DFT results

| Formula | Symmetry | System | Method | Density of electronic states g(E) within roughly 0.2 eV on either side of the Fermi level [states/eV per atom] | Average band velocity magnitude at E_F [10⁵ m/s] |
|---|---|---|---|---|---|
| cubic Pt3Ge | Pm-3m, No. 221 | on the lattice of Pt3Sn | AM05 | 0.418 | 2.916 |